CoFe [Pm-3m], in tension along [110], other stresses relaxed / RPBE / tensile stress (true) at 1% extension 2.41 GPa / tensile stress (true) at 2.5% extension 6.01 GPa / tensile stress (true) at 5% extension 11.7 GPa / tensile stress (true) at 7.5% extension 16.6 GPa / tensile stress (true) at 10% extension 20.8 GPa / tensile stress (true) at 12.5% extension 24.5 GPa
WC (tungsten monocarbide) [#187], WC-type structure, in uniaxial strain normal to (11-20), lateral lattice held / RPBE / tensile stress (true) at 18% extension 65.2 GPa / tensile stress (true) at 21% extension 68.4 GPa / tensile stress (true) at 24% extension 70.3 GPa / tensile stress (true) at 27% extension 70.9 GPa / tensile stress (true) at 30% extension 70.4 GPa / tensile stress (true) at 33% extension 69.2 GPa
Os (osmium) [#194], in tension along [2-1-10], other stresses relaxed / PBEsol / tensile stress (true) at 13.8% extension 40.0 GPa / tensile stress (true) at 15% extension 37.9 GPa
TiB2 [P6/mmm], AlB2-type structure, in tension along [0001], other stresses relaxed / RPBE (remark: past the first instability in r2SCAN) / tensile stress (true) at 27.5% extension 56.9 GPa / tensile stress (true) at 30% extension 57.8 GPa / tensile stress (true) at 32.5% extension 58.1 GPa / tensile stress (true) at 35% extension 57.8 GPa / tensile stress (true) at 37.5% extension 57.0 GPa / tensile stress (true) at 40% extension 55.9 GPa